Computed values

## an As dangling bond (backed by two Ga and one Al) near the interface of Al2O3 on As-terminated GaAs(001), 1.0 Å into the GaAs from interface 2, the lower As-terminated (001) face of GaAs against Al2O3, total charge 0, reaction: among the atoms of As• + HF, a step that breaks As-H and Al-F and forms As-H and Al-F
LC-ωPBE results
remark: one path at one site in one model; a more direct path may be much lower; the dangling bond's spin starts on another atom; an end point may not be fully relaxed; more than one step, with one saddle converged; not checked against measurements
energy of the transition state relative to the neutral passivated site alone and a free H atom: -1.42 eV